Calculated properties

r²SCAN+rVV10 gives the band of the symmetric C-H stretch of CH3 bonded to Si (2 modes per cell) at the reacting site after the step O-H* + SiMe3(OMe) → O-SiMe2(OMe)* + CH4 on amorphous SiO2 slab bearing 4.1 OH per square nanometer of surface (supercell cross-section 1.5 nm²) (remark: such values missed their lab check in r2SCAN+rVV10; one small patch, and a learned potential made the glass; the product may have lower forms) a harmonic wavenumber of the lowest mode in the band of 3021 cm^-1 and a highest harmonic normal-mode frequency within the band of 3027 cm^-1.
r²SCAN+rVV10 gives the band of the bend of OH bonded to Al (mixed with the torsion of OH2 bonded to Al; Al-O stretch of OH bonded to Al; the lower in wavenumber of 2 such; 5 modes per cell) on AlN(0001) with a full mixed monolayer on the first-layer Al atoms (75% OH, 25% H2O) (supercell cross-section 1.0 nm²) (remark: the slab has an unscreened polarization field; noisy force constants) a harmonic wavenumber of the lowest mode in the band of 781 cm^-1, a highest harmonic normal-mode frequency within the band of 844 cm^-1, a harmonic wavenumber for polarization perpendicular to the surface of 789 cm^-1 and a harmonic frequency for in-plane polarization of 820 cm^-1.
r²SCAN+rVV10 predicts that the band of the bend of SiH bonded to three Si (4 modes per cell) beside the reacting site before the step Ge2H6(g) → GeH3* + GeH3* (at two bonded surface atoms (bare Ge and bare Ge)) on otherwise H-covered Si(110) (1.3 nm² cell) has a harmonic wavenumber of the lowest mode in the band of 617 cm^-1 and a highest harmonic normal-mode frequency within the band of 635 cm^-1.
r²SCAN+rVV10 predicts that the band of the N-H stretch of weakly hydrogen-bonded NH bonded to two Si (3 modes per cell) at the reacting site after the step N-H* + HfCl4 → N-HfCl3* + HCl on β-Si3N4(10-10) with 4.5 NH2/nm² and 4.5 NH/nm² (supercell cross-section 1.3 nm²) (remark: such values missed their lab check in r2SCAN+rVV10; the product may have lower forms) has a harmonic wavenumber of the lowest mode in the band of 3470 cm^-1, a highest harmonic normal-mode frequency within the band of 3514 cm^-1, a harmonic wavenumber for polarization perpendicular to the surface of 3493 cm^-1 and a harmonic frequency for in-plane polarization of 3486 cm^-1.
r²SCAN+rVV10 predicts that the band of the C-H stretch of CH bonded to two C and Ru (5 modes per cell) at the reacting site after the step RuCp2 → Ru(C5H5)* + C5H5* on bare Ir(111) (1.0 nm² cell) (remark: such values missed their lab check in r2SCAN+rVV10; the product may have lower forms) has a harmonic wavenumber of the lowest mode in the band of 3209 cm^-1 and a highest harmonic normal-mode frequency within the band of 3238 cm^-1.